Calculated properties

1. bare (100) face of Si with tilted dimers in p(2×2) periodicity, one impact of a neutral 25 eV Xe atom, normal incidence, aimed 0.1 Å from the topmost Si atom, impact parameters 0.10 Å to top-layer Si and 1.82 Å to Si lying 1.4 Å below the top, slab temperature 0 K: r²SCAN+rVV10 on r²SCAN geometries (remark: not checked against measurements; the slab is thin for this impact; not converged with the k-mesh; one trajectory, not a mean) residual energy change ΔE (relaxed slab and departed species at rest minus unperturbed slab and free projectile) 6.01 eV
2. SiH3CH3 adsorbed on Si-terminated IrSi(011) (axes b < a < c) precovered with 4.4 PF3 per nm², A = 1.57 nm²: rev-vdW-DF2 C–H bond distance in the adsorbate 1.10 Å, C–Si bond distance in the adsorbate 1.88 Å, Si–H bond distance in the adsorbate 1.49 Å
3. the reaction Rh(MeCp)(chd)* → Rh(MeCp)* + chd* on Rh(111) precovered with 10.2 H per nm², 1.57 nm² cell, chd: 1,3-cyclohexadiene: rev-vdW-DF2 (remark: this method missed its lab check on clean surfaces' barriers; any barrier to entering the layer is left out; the saddle is mainly another motion than the bond's breaking) transition-state energy relative to the gas-phase reactant 0.18 eV
4. clean C54 TiSi2(001) surface, C atom (bonded to 3 H and N) of intact adsorbed MeNH2, adsorption density 0.64 nm⁻²: r²SCAN on r²SCAN+rVV10 geometries (remark: the thin slab distorts; the surface is metastable, as it has a lower form) C Bader charge (ground state) 0.30 e, atoms-in-molecules (AIM) charge on C with the core vacancy present and its charge counted -0.82 e, increase in the adsorbate's Bader electron population with the core hole (an overestimate of the charge transfer) 0.40
5. the gas-phase ligand exchange RuOF4 + Al(CH3)2Cl → RuOClF3 + Al(CH3)2F: PBE0-D3(BJ)//ωB97X-D3(BJ) (remark: not checked against measurements) enthalpy change from reactants to products at 298 K -61.4 kJ/mol
6. rutile titania, W_Ti, net magnetization 0 μB (q = +2), 1 μB (q = +1): DFT-HSE06 (remark: depends on the cell's size; such values missed their lab check) E_rel (q = +2, from the q = +1 geometry) 1.05 eV, Huang–Rhys factor in charge state +2, starting from the geometry of charge state +1 32, ħω_eff, charge state q = +2, along the +2/+1 configuration coordinate 27 meV, ħω_eff, charge state q = +1, along the +2/+1 configuration coordinate 25 meV
7. amorphous Ga-Zn oxide (Ga:Zn = 1:2), Ga atom (bonded to 4 O at 1.84 to 1.89 Å), defect-free, quenched sample 6: LAK on r²SCAN geometries (remark: such values missed their lab check; a learned potential made the glass) ⁷¹Ga C_Q 17.0 MHz
8. amorphous In-Zn mixed oxide with a molar In-to-Zn ratio of 2:1, O atom (bonded to 4 In; 3.16 Å from the defect) at an O vacancy with one H 3.7 Å away (charge -1; as H on metal; the missing O was bonded to 1 In and 2 Zn; the metals nearest to the vacant site are Zn at 1.7 Å, In at 1.8 Å, Zn at 1.8 Å, Zn at 3.0 Å and In at 3.4 Å): DFT-r2SCAN (remark: such values missed their lab check; a learned potential made the glass; it may ionize in a larger cell; metals trap two of the electrons, and in HSE06 such forms are almost never as stable as charge +1) oxygen-17 quadrupolar coupling C_Q 2.30 MHz, asymmetry parameter η of the electric field gradient tensor 0.21
9. a-InGaZnO (In:Ga:Zn = 5:1:6), Zn atom (bonded to 4 O; 3.19 Å from the defect) at interstitial H (charge -1; as H on metal; nearest metals Zn at 1.7 Å, Zn at 1.8 Å, Zn at 2.9 Å, Zn at 2.9 Å and In at 3.1 Å): DFT-r2SCAN (remark: such values missed their lab check; a learned potential made the glass; usually not the lowest form at this charge) C_Q(⁶⁷Zn) 19.7 MHz, asymmetry parameter η of the electric field gradient tensor 0.30
10. an O vacancy near the interface of Al2SiO5 on GaN(0001), 4.8 Å into the amorphous Al2SiO5 from interface 2, the N face, (000-1), of GaN against Al2SiO5, at a site bonded to 3 Al: TASK (remark: one site in one model; a metastable level in HSE06; not converged with the cell's size; the same calculation in HSE06 missed its lab check) defect transition level (+1/0) above E_V of GaN 2.67 eV
11. the gas-phase ligand exchange HfI4 + TiCl4 → HfClI3 + TiCl3I: PBE0-D3(BJ)//ωB97X-D3(BJ) (remark: not checked against measurements; a lower saddle may exist) enthalpy change at 298 K from the separated reactants to the singlet activated complex of step 2 of 2 -10.0 kJ/mol
12. acid dissociation [Bi(C6H4O2)(H2O)3]⁺ ⇌ [Bi(C6H4O2)(OH)(H2O)2] + H⁺ in water, ligand, in any protonation state: catecholate: r²SCAN-D4/SMD//B3LYP-D4 with no outer waters and a literature proton hydration energy (remark: the same calculation in ωB97M-V/SMD missed its lab check; the method's mean absolute error on like measurements is 4.0 log units) acidity constant pK_a at 25 °C 2.2
13. rock-salt CaO with 8 Zn for Ca in 16 formula units, one quasi-random cell, stress-free, space group P1, pseudocubic axes a ≤ b ≤ c: PBEsol on r²SCAN+rVV10 geometries (remark: not checked against measurements) mean Z*_aa(Zn) 2.26 e, bb component of the Born effective charge tensor averaged over Zn sites 2.22 e, mean Born effective charge Z*_cc of Zn 2.21 e, mean Z*_aa(Ca) 2.43 e, bb component of the Born effective charge tensor averaged over Ca sites 2.42 e, mean Born effective charge Z*_cc of Ca 2.42 e
14. thermal ALD, Ru(hfac)2(CO)2 → H2O, Ru on Ru(0001), doses: 10 Pa for 2 s then 100 Pa for 10 s, with 5 s purges, hfac: hexafluoroacetylacetonate: a mean-field microkinetic model on r²SCAN+rVV10//rev-vdW-DF2 (worse than guessing on published processes) (remark: this model missed its lab check; the model has no sink for the precursor's carbon, so any that stays limits growth; no sign that the precursor is stable) maximum ALD window temperature in a 50–400 °C scan 400 °C
15. a free-standing (001) film of 6 cation layers cut from tetragonal (P42/nmc) Hf0.5Zr0.5O2, indexed on a 3.6 × 3.6 × 5.2 Å cell, Hf and Zr in alternate planes, with 1 NH3 taken up on each face per 26 Å² cell: r²SCAN+rVV10 (remark: not checked against measurements; the film left that phase as it relaxed, and what it became depends on the search; the bare film is only metastable) ΔE per adsorbed NH3 with respect to the clean film (negative when adsorption is favored) -1.599 eV
16. hexagonal lanthanum(III) oxide, Zr_La–H_i center, charge +1, spin 1/2, about C1 symmetry, nucleus: H with 1 O at 1.02 Å, 1 Zr at 2.42 Å and 3 La at 2.69 to 2.91 Å, part of the defect and with the most spin: r²SCAN on HSE06 geometries (remark: this charge is never the stable one) ¹H Fermi contact coupling 22.0 MHz, ¹H anisotropic hyperfine constant b (A∥ = a + 2b) 28.6 MHz, net spin within the atom's Voronoi cell 0.330 electrons
17. H-saturated 4H-SiC(0001) in which each topmost Si carries one H, recoil ejection of SiH from the surface, kick 25° from the outward normal at a random open azimuth to the group SiH as a whole, which has 3 Si-C bonds to the surface and whose Si lies 1.49 Å below the highest atom, 0.98 nm² cell at 0 K, one trajectory after a recoil of 14.91 eV: r²SCAN molecular dynamics Δz of SiH at 6.51 fs 0.57 Å, Δz of SiH at 12.6 fs 1.02 Å, Δz of SiH at 21.88 fs 1.56 Å, Δz of SiH at 32.69 fs 2.02 Å, Δz of SiH at 47.35 fs 2.52 Å, Δz of SiH at 64.85 fs 3.02 Å
18. amorphous Ga-Zn oxide (Ga:Zn = 5:1), Ga atom (bonded to 5 O at 1.87 to 1.97 Å), defect-free, quenched sample 3: LAK on r²SCAN geometries (remark: such values missed their lab check; a learned potential made the glass; the sign means little, as η is near 1) ⁷¹Ga C_Q 8.5 MHz
19. a shorted capacitor of polar (Pca21) Hf0.5Zr0.5O2 (111) between Ru(0001) electrodes, 6 cation planes thick, ordered alloy, hcp Ru strained to fit the film, abrupt single-domain model, polarization counted from cubic fluorite, with Zr in place of all the outermost cations at its top interface, polarized toward the top interface, at the interface that the polarization points away from: r²SCAN+rVV10 (remark: not checked against measurements) number of contacts from film O to electrode Ru, normalized by interface area 11.0 per nm², shortest distance from a film oxygen atom to an electrode ruthenium atom 1.98 Å, average O–Ru contact length (O in the film, Ru in the electrode) 2.18 Å, number of contacts from film Zr to electrode Ru, normalized by interface area 17.7 per nm², shortest distance from a film zirconium atom to an electrode ruthenium atom 2.96 Å, average Zr–Ru contact length (Zr in the film, Ru in the electrode) 3.44 Å
20. N vacancy in the near-interface region of Si3N4 on polar-face Al0.25Ga0.75N, Al0.25Ga0.75N side of interface 1 (metal face (0001), against Si3N4), 1.4 Å deep, coordinated by 4 Ga: DFT-HSE06 (remark: one site in one model; this method missed its lab check) defect transition level (+3/+1) above E_V of Al0.25Ga0.75N 0.65 eV, E_CBM(Al0.25Ga0.75N) − ε(+3/+1) 3.07 eV, trap energy E_T − E_V for the +3/+1 transition, with respect to the a-Si3N4 valence band -0.11 eV, trap depth below the conduction band of amorphous Si3N4, +3/+1 transition 4.55 eV, defect transition level (+1/0) above E_V of Al0.25Ga0.75N 3.26 eV, E_CBM(Al0.25Ga0.75N) − ε(+1/0) 0.46 eV
21. cobalt monoaluminide (CoAl) (space group Pm-3m), uniaxial deformation normal to the (100) planes, Poisson effect suppressed: DFT-r2SCAN (remark: run without spin, though a magnetic state lies lower at the highest stress) bond length d of the most stretched Co–Co pair at a tensile strain of 15% 3.243 Å, bond length d of the most stretched Co–Co pair at a tensile strain of 18% 3.327 Å, bond length d of the most stretched Co–Co pair at a tensile strain of 21% 3.412 Å, bond length d of the most stretched Co–Co pair at a tensile strain of 24% 3.497 Å, bond length d of the most stretched Co–Co pair at a tensile strain of 27% 3.581 Å
22. clean GaN(10-10), C atom (bonded to 3 C) of intact adsorbed Pt(MeCp)Me3, adsorption density 1.01 nm⁻²: r²SCAN ΔSCF on r²SCAN+rVV10 geometries (remark: not checked against measurements; partly dissociated, with a bond stretched by over 18%; at best metastable, as a reacted form is lower) core-level C 1s binding-energy shift (relative to C bonded to 3 C and Pt in gaseous Pt(MeCp)Me3) -1.10 eV, initial-state part of the C 1s shift (relative to C bonded to 3 C and Pt in gaseous Pt(MeCp)Me3) 0.32 eV, final-state (screening) part of the C 1s shift (relative to C bonded to 3 C and Pt in gaseous Pt(MeCp)Me3) -1.42 eV
23. Mn substituting for Si at the coincidence interface of tetragonal WSi2(110) with Si-terminated 3C-SiC(111), most stable site, one solute atom per 0.71 nm², matched at 4:9 surface cells, rotated by 0.2°, SiC strained by -1.7% and -2.5%: DFT-r2SCAN (remark: an idealized interface, with no sites tried inside the SiC) nearest Si neighbour distance from the Mn solute 2.39 Å, nearest W neighbour distance from the Mn solute 2.59 Å, net atomic charge of the Mn solute (Bader) 0.31 e, Hirshfeld magnetic moment of the Mn solute 2.61 μB, manganese solute atomic volume from Voronoi analysis 14.5 Å3
24. reaction Rh(Me-amd)(CO)* → Rh(Me-amd)* + CO* on Si-terminated MnP-type RhSi(011) (axes b < a < c) precovered with 15.2 Si per nm², 1.58 nm² cell, Me-amd: N,N'-dimethylacetamidinate: optB88-vdW//rev-vdW-DF2 (remark: this method puts whole depositions too far uphill; the surface itself rearranges; an adsorbed state may be short-lived) energy of reaction with all species adsorbed separately 0.52 eV
25. a single Bi adatom on Hf(0001): r²SCAN+rVV10 (remark: this method missed its lab check on metal adatoms; the slab's magnetism may be an artefact) atomic adsorption energy with respect to the isolated atom (negative means binding) -4.158 eV
26. YAl3N4 (space group Cm), Ce on Y's site, an ordered alloy: DFT-r2SCAN Q_Bader(Ce), q = +1 1.98 e, Q_Bader(Ce), q = 0 1.75 e
27. zirconium mononitride (ZrN) (space group Fm-3m), Ir_N: DFT-r2SCAN net Bader charge of iridium -1.98 e, local magnetic moment on Ir 0 μB, relaxation volume 17.1 Å3, minimum Ir-Zr distance 2.48 Å
28. α-quartz germanium oxide (space group P3121), Hf_Ge–N_O center, charge +1, spin 1, about C1 symmetry, nucleus: Ge with 3 O at 1.73 Å and 1 N at 1.90 Å, 1.9 Å from the atom with the most spin: DD-PBE0 on HSE06 geometries (remark: the isotropic part lacks core polarization) isotropic ⁷³Ge hyperfine constant 17.0 MHz, ⁷³Ge axial hyperfine parameter b (defined by A∥ = a + 2b) 0.63 MHz
29. interstitial H near the interface of SiO2 on relaxed Si0.25Ge0.75(001), depth of 1.5 Å in amorphous SiO2 from interface 2, 1 O neighbor(s) in charge state +1, 1 Si neighbor(s) in charge state -1: DFT-HSE06 (remark: one site in one model; shallow levels aren't counted; the H stays a proton, with its electrons on the stack's own atoms; its depth differs with its charge) energetically favoured charge state with E_F at the top of the Si0.25Ge0.75 valence band 1 e, thermodynamically stable charge state at E_F = E_CBM in Si0.25Ge0.75 -1 e
30. amorphous In-Zn mixed oxide with a molar In-to-Zn ratio of 1:3, Zn atom (bonded to 4 O; 2.64 Å from the defect) at an O vacancy (charge 0; the missing O was bonded to 2 In and 1 Zn; nearest metals In at 2.0 Å, In at 2.1 Å, Zn at 2.6 Å, Zn at 2.8 Å and Zn at 3.4 Å): DFT-r2SCAN (remark: not checked against measurements; a learned potential made the glass; it may ionize in a larger cell; with the core hole its sign may differ) initial-state Zn 1s binding energy relative to the average for zinc in the defect-free film 0.21 eV, initial-state Zn 1s core-level binding energy shift relative to the same atom in the defect-free structure 0.44 eV
31. cubic zinc(II) selenide, Ge_Zn, net magnetization 1 μB (q = +1), 0 μB (q = 0): DD-r²SCAN (+/0) charge transition level above the VBM 1.46 eV, (+/0) charge transition level below the CBM 1.35 eV
32. bare wurtzite ZnO(10-10), ordered monolayer of the carboxylic acid C9H18O2 (R-COOH → RCOO* + H*, R = octyl, H* on a surface anion), 2.98 molecules per nm², 1 per cell: rev-vdW-DF2 (remark: this kind of calculation missed its lab check) monolayer thickness (top atom of the uncoated surface to top atom of the molecules, excluding H) 7.8 Å